Within rev-vdW-DF2, the reaction SiCl2I* → SiCl2* + I* on Si-terminated Mo5Si3(110) (remark: the saddle is mainly another motion than the bond's breaking) is found to have a d(Si–I) at the transition state for the bond being cleaved of 2.63 Å, an abs(ν_imag) at the TS, rigid slab of 13 cm⁻¹, a net atomic Bader charges summed over the adsorbate in the transition state of -0.36 e and a ZPE(TS) − ZPE(reactant state) of 0.01 eV.
the reaction cyclo[CH(SiI2)CHCHCHCH]* → cyclo[CH(SiI)CHCHCHCH]* + I* on Mo/Si-terminated tetragonal MoSi2(110) was studied in rev-vdW-DF2 (remark: the saddle has no imaginary mode on a rigid slab), where its d(Si–I) at the transition state for the bond being cleaved equals 3.52 Å, its net atomic Bader charges summed over the adsorbate in the transition state equals -1.81 e and its ZPE(TS) − ZPE(reactant state) equals -0.01 eV.